| Crystal | Space group | Method | Result | expt. |
|---|---|---|---|---|
| EuZn2P2 | P-3m1 | BLYP | spin moment of europium 6.78 μB | - |
| monoclinic KEuGeS₄ | #4 | RPBE | spin moment of europium 6.42 μB | - |
| EuF2 | Fm-3m | BLYP | spin moment of europium 6.76 μB | - |
| scheelite-type EuWO₄ | - | hybrid DFT (HSE06) | spin moment of europium 6.81 μB; spin moment of tungsten 0.01 μB | - |
| cubic Eu₃S₄ | #220 | rev-vdW-DF2 | spin moment of europium 6.43 μB | - |
| monoclinic Eu₂W₃O₁₂ | #15 | r2SCAN+rVV10 | spin moment of europium 5.94 μB | - |
| orthorhombic BaEu₂ZnO₅ | #62 | revPBE+D3 | spin moment of europium 6.03 μB | - |
| hexagonal EuIn₂As₂ | #194 | PBE0 | spin moment of europium 6.93 μB | - |
| hexagonal EuAuSb | #194 | r2SCAN+D3 | spin moment of europium 6.89 μB | - |
| trigonal EuCd₂P₂ | #164 | r2SCAN+rVV10 | spin moment of europium 6.82 μB | - |
| cubic EuB₆ | #221 | B3LYP | spin moment of europium 6.87 μB | - |
| orthorhombic EuCdGeSe₄ | #40 | AM05 | spin moment of europium 6.75 μB | - |
| monoclinic K₂EuGeSe₅ | #14 | DFT (r2SCAN) | spin moment of europium 6.81 μB | - |
| cubic EuTiO₃ | - | r2SCAN0 | spin moment of europium 6.85 μB | - |
| rocksalt EuSe | - | r2SCAN0 | spin moment of europium 6.95 μB | ordered moment = 6.96 μB (NaCl type, for Eu, extrapolated to 0 K) |
| orthorhombic LiEuPSe₄ | #40 | PBE0 | spin moment of europium 6.92 μB | - |